{"formula": "Mn1 Rh3 Zr4", "sg": "P4/mmm", "case": "(110) surface plane, 6.8 Å film", "xc": "PBEsol", "net moment [μB per atom]": 0.20}
{"formula": "Au1 Na1 Te1", "sg": "P63/mmc", "case": "Pb-on-Au substitution (PbAu), 1 in 8", "xc": "PBEsol+D3(BJ)", "remark": "doubtful: it includes the strain energy of another functional's geometry", "substitution energy [eV]": 1.10}
{"formula": "Cu2 Ge1 S2 Se1", "sg": "Imm2", "case": "(010) surface plane, 5.6 Å film", "xc": "GAM", "ionization potential [eV]": 4.91}
{"formula": "Cr1 In1 O2", "sg": "R-3m", "xc": "PBEsol", "net moment [μB per atom]": 0.72}
{"formula": "Ag4TeS5", "sg": "I4/m", "xc": "LAK", "reflectance at 589 nm [%]": 20.29, "refractive index at 589 nm": 1.959, "extinction coefficient at 589 nm": 1.036, "refractive index at 193 nm": 1.385, "extinction coefficient at 193 nm": 1.618}
{"formula": "Pb1 S1", "sg": "P63/mmc", "case": "(11-20) surface plane, 6.1 Å film", "xc": "LDA", "work function [eV]": 4.63, "measured": "Pb1 S1 (Fm-3m): work function 4.8 eV"}
{"formula": "Ti2Pd2Sn", "sg": "R-3m", "case": "(10-11) surface, 11.1 Å film", "xc": "MS0", "net moment [μB per atom]": 0.48}
{"formula": "Ti8N4O", "sg": "P-4m2", "case": "neutral Ti vacancy (next to 3 N and 1 O), 26-atom cell", "xc": "HSE06", "remark": "doubtful: the average over energy may be far from the value at the Fermi level itself, and can even change the other way", "density of states within about 0.4 eV of the Fermi level [states/eV per atom]": 0.390}